First-principles data

* LaCu3Zn (I4mm): DFT (r2SCAN) electron occupation of the 5d subshell per lanthanum atom 2.5, mean energy of the filled lanthanum 5d states measured from the Fermi level -2.46 eV, electron occupation of the 4f subshell per lanthanum atom 0.2, mean energy of the filled lanthanum 4f states measured from the Fermi level -1.83 eV, electron occupation of the 3d subshell per copper atom 9.8, mean energy of the filled copper 3d states measured from the Fermi level -3.08 eV
* LaRh6Si4 (P-6m2): DFT (r2SCAN) electron occupation of the 5d subshell per lanthanum atom 2.2, mean energy of the filled lanthanum 5d states measured from the Fermi level -3.14 eV, electron occupation of the 4f subshell per lanthanum atom 0.2, mean energy of the filled lanthanum 4f states measured from the Fermi level -2.09 eV, electron occupation of the 4d subshell per rhodium atom 8.4, mean energy of the filled rhodium 4d states measured from the Fermi level -2.99 eV
* BaAu3Sn (P4/nmm): DFT (r2SCAN) electron occupation of the 5p subshell per tin atom 3.3, mean energy of the filled tin 5p states measured from the Fermi level -3.31 eV
* NiSbSe (P2_13): DFT (r2SCAN) electron occupation of the 4p subshell per selenium atom 4.5, mean energy of the filled selenium 4p states measured from the Fermi level -4.15 eV
* Ca2MnCrO6 (P-1): r2SCAN+U electron occupation of the 3d subshell per manganese atom 4.8, mean energy of the filled manganese 3d states measured from the valence band edge -4.42 eV, electron occupation of the 3d subshell per chromium atom 4.0, mean energy of the filled chromium 3d states measured from the valence band edge -3.40 eV, electron occupation of the 2p subshell per oxygen atom 5.1, mean energy of the filled oxygen 2p states measured from the valence band edge -2.92 eV
* Ir (P4_2/mnm): DFT (r2SCAN) electron occupation of the 5d subshell per iridium atom 7.8, mean energy of the filled iridium 5d states measured from the Fermi level -3.97 eV
* Ag2AuSb (I4/mmm): DFT (r2SCAN) electron occupation of the 5p subshell per antimony atom 3.7, mean energy of the filled antimony 5p states measured from the Fermi level -3.84 eV
* Sc2ZrRu3 (P-3m1): DFT (r2SCAN) electron occupation of the 3d subshell per scandium atom 1.8, mean energy of the filled scandium 3d states measured from the Fermi level -1.85 eV, electron occupation of the 4d subshell per zirconium atom 2.9, mean energy of the filled zirconium 4d states measured from the Fermi level -2.30 eV, electron occupation of the 4d subshell per ruthenium atom 7.5, mean energy of the filled ruthenium 4d states measured from the Fermi level -1.85 eV
* Ti3Fe2Co (P4/mmm): DFT (r2SCAN) electron occupation of the 3d subshell per titanium atom 2.9, mean energy of the filled titanium 3d states measured from the Fermi level -2.21 eV, electron occupation of the 3d subshell per iron atom 6.9, mean energy of the filled iron 3d states measured from the Fermi level -1.91 eV, electron occupation of the 3d subshell per cobalt atom 7.8, mean energy of the filled cobalt 3d states measured from the Fermi level -2.48 eV
* Ba3LaYS6 (R-3c): r2SCAN+rVV10 electron occupation of the 5p subshell per barium atom 6.0, mean energy of the filled barium 5p states measured from the valence band edge -11.80 eV, electron occupation of the 5d subshell per lanthanum atom 1.8, electron occupation of the 4f subshell per lanthanum atom 0.2, mean energy of the filled lanthanum 4f states measured from the valence band edge -0.90 eV, electron occupation of the 4d subshell per yttrium atom 1.9
* Sc6Ru2Al (Immm): DFT (r2SCAN) electron occupation of the 3d subshell per scandium atom 1.8, mean energy of the filled scandium 3d states measured from the Fermi level -1.62 eV, electron occupation of the 4d subshell per ruthenium atom 7.6, mean energy of the filled ruthenium 4d states measured from the Fermi level -2.34 eV, electron occupation of the 3p subshell per aluminum atom 2.8, mean energy of the filled aluminum 3p states measured from the Fermi level -1.95 eV
* Ni6InSb (Pmm2): DFT (r2SCAN) electron occupation of the 3d subshell per nickel atom 8.9, mean energy of the filled nickel 3d states measured from the Fermi level -1.75 eV, electron occupation of the 5s subshell per indium atom 1.3, mean energy of the filled indium 5s states measured from the Fermi level -7.01 eV, electron occupation of the 5p subshell per indium atom 2.6, mean energy of the filled indium 5p states measured from the Fermi level -3.88 eV
* RbYbO2 (R-3m): DFT (r2SCAN) electron occupation of the 4p subshell per rubidium atom 5.9, mean energy of the filled rubidium 4p states measured from the valence band edge -11.10 eV, electron occupation of the 5d subshell per ytterbium atom 1.2, mean energy of the filled ytterbium 5d states measured from the valence band edge -2.82 eV, electron occupation of the 4f subshell per ytterbium atom 13.1, mean energy of the filled ytterbium 4f states measured from the valence band edge -1.52 eV
* RbLiZnCl4 (P2_1/m): r2SCAN+rVV10 electron occupation of the 4p subshell per rubidium atom 6.0, mean energy of the filled rubidium 4p states measured from the valence band edge -8.92 eV, electron occupation of the 3d subshell per zinc atom 10, mean energy of the filled zinc 3d states measured from the valence band edge -5.12 eV, electron occupation of the 3p subshell per chlorine atom 5.7, mean energy of the filled chlorine 3p states measured from the valence band edge -1.51 eV
* Ca2NiIrO6 (C2/m): r2SCAN+U electron occupation of the 3d subshell per nickel atom 8.1, mean energy of the filled nickel 3d states measured from the valence band edge -3.10 eV, electron occupation of the 5d subshell per iridium atom 6.1, mean energy of the filled iridium 5d states measured from the valence band edge -5.18 eV, electron occupation of the 2p subshell per oxygen atom 5.1, mean energy of the filled oxygen 2p states measured from the valence band edge -3.06 eV
* GdOS (Cmce): DFT (r2SCAN) electron occupation of the 5d subshell per gadolinium atom 1.3, mean energy of the filled gadolinium 5d states measured from the valence band edge -4.25 eV, electron occupation of the 4f subshell per gadolinium atom 7.1, mean energy of the filled gadolinium 4f states measured from the valence band edge -4.57 eV, electron occupation of the 2p subshell per oxygen atom 4.8, mean energy of the filled oxygen 2p states measured from the valence band edge -3.89 eV
* BaIr3Zn2 (P6/mmm): DFT (r2SCAN) electron occupation of the 5p subshell per barium atom 6.0, mean energy of the filled barium 5p states measured from the Fermi level -12.66 eV, electron occupation of the 5d subshell per iridium atom 8.3, mean energy of the filled iridium 5d states measured from the Fermi level -2.22 eV, electron occupation of the 3d subshell per zinc atom 9.9, mean energy of the filled zinc 3d states measured from the Fermi level -7.25 eV
* LaCrO4 (I4_1/amd): r2SCAN+U electron occupation of the 2p subshell per oxygen atom 4.7, mean energy of the filled oxygen 2p states measured from the valence band edge -3.99 eV
* Ti3VMn2 (P4/mmm): DFT (r2SCAN) electron occupation of the 3d subshell per titanium atom 3.0, mean energy of the filled titanium 3d states measured from the Fermi level -1.61 eV, electron occupation of the 3d subshell per vanadium atom 3.9, mean energy of the filled vanadium 3d states measured from the Fermi level -1.59 eV, electron occupation of the 3d subshell per manganese atom 5.8, mean energy of the filled manganese 3d states measured from the Fermi level -2.20 eV
* NiGa2S4 (C2): DFT (r2SCAN) electron occupation of the 3d subshell per nickel atom 8.4, mean energy of the filled nickel 3d states measured from the valence band edge -2.76 eV, electron occupation of the 4s subshell per gallium atom 1.0, mean energy of the filled gallium 4s states measured from the valence band edge -8.05 eV, electron occupation of the 4p subshell per gallium atom 1.7, electron occupation of the 3p subshell per sulfur atom 4.6
* Zr13S24 (P-1): DFT (r2SCAN) electron occupation of the 4d subshell per zirconium atom 2.7, electron occupation of the 3p subshell per sulfur atom 4.6, mean energy of the filled sulfur 3p states measured from the Fermi level -3.83 eV
* Ba3CoSb2O9 (P6_3/mmc): r2SCAN+U electron occupation of the 5p subshell per antimony atom 1.1, mean energy of the filled antimony 5p states measured from the valence band edge -4.89 eV, electron occupation of the 2p subshell per oxygen atom 5.2, mean energy of the filled oxygen 2p states measured from the valence band edge -2.54 eV
* TlMn3S6 (P-3m1): r2SCAN+rVV10 electron occupation of the 6s subshell per thallium atom 1.7, mean energy of the filled thallium 6s states measured from the Fermi level -5.64 eV, electron occupation of the 6p subshell per thallium atom 1.2, electron occupation of the 3d subshell per manganese atom 5.2, mean energy of the filled manganese 3d states measured from the Fermi level -3.94 eV, electron occupation of the 3p subshell per sulfur atom 4.6
* BiSb3Te3S3 (Cm): r2SCAN+rVV10 electron occupation of the 5s subshell per tellurium atom 1.9, mean energy of the filled tellurium 5s states measured from the valence band edge -11.17 eV, electron occupation of the 5p subshell per tellurium atom 4.2, mean energy of the filled tellurium 5p states measured from the valence band edge -2.68 eV, electron occupation of the 3p subshell per sulfur atom 4.6, mean energy of the filled sulfur 3p states measured from the valence band edge -3.28 eV
* Ba2Mg4Ga3Al (P-4m2): DFT (r2SCAN) electron occupation of the 5p subshell per barium atom 6.0, mean energy of the filled barium 5p states measured from the Fermi level -13.49 eV, electron occupation of the 4s subshell per gallium atom 1.6, mean energy of the filled gallium 4s states measured from the Fermi level -5.82 eV, electron occupation of the 4p subshell per gallium atom 3.3, mean energy of the filled gallium 4p states measured from the Fermi level -1.38 eV
* C6H6N4O4 (P-1): r2SCAN+rVV10 electron occupation of the 2p subshell per nitrogen atom 2.9, mean energy of the filled nitrogen 2p states measured from the valence band edge -6.64 eV
* ScZr2Ga9 (P4/mmm): DFT (r2SCAN) electron occupation of the 3d subshell per scandium atom 2.1, mean energy of the filled scandium 3d states measured from the Fermi level -2.49 eV, electron occupation of the 4d subshell per zirconium atom 3.3, mean energy of the filled zirconium 4d states measured from the Fermi level -2.93 eV, electron occupation of the 4s subshell per gallium atom 1.1, mean energy of the filled gallium 4s states measured from the Fermi level -6.72 eV
* Cu7Al3 (C2/m): DFT (r2SCAN) electron occupation of the 3d subshell per copper atom 9.7, mean energy of the filled copper 3d states measured from the Fermi level -3.66 eV, electron occupation of the 3p subshell per aluminum atom 2.7, mean energy of the filled aluminum 3p states measured from the Fermi level -4.20 eV
* Nb2Mo8Mn (C2/m): DFT (r2SCAN) electron occupation of the 4d subshell per niobium atom 4.2, mean energy of the filled niobium 4d states measured from the Fermi level -2.36 eV, electron occupation of the 4d subshell per molybdenum atom 5.2, mean energy of the filled molybdenum 4d states measured from the Fermi level -2.58 eV, electron occupation of the 3d subshell per manganese atom 5.6, mean energy of the filled manganese 3d states measured from the Fermi level -2.49 eV
* Ba2Pt4Ge3As (P-4m2): DFT (r2SCAN) electron occupation of the 4p subshell per germanium atom 2.9, mean energy of the filled germanium 4p states measured from the Fermi level -3.51 eV, electron occupation of the 4s subshell per arsenic atom 1.7, mean energy of the filled arsenic 4s states measured from the Fermi level -11.42 eV, electron occupation of the 4p subshell per arsenic atom 3.7, mean energy of the filled arsenic 4p states measured from the Fermi level -3.88 eV
* BiNiO3 (R-3): r2SCAN+U electron occupation of the 2p subshell per oxygen atom 5.0, mean energy of the filled oxygen 2p states measured from the Fermi level -3.56 eV
* WSi (P213): DFT (r2SCAN) electron occupation of the 5d subshell per tungsten atom 5.2, mean energy of the filled tungsten 5d states measured from the Fermi level -3.21 eV, electron occupation of the 3p subshell per silicon atom 2.7, mean energy of the filled silicon 3p states measured from the Fermi level -4.46 eV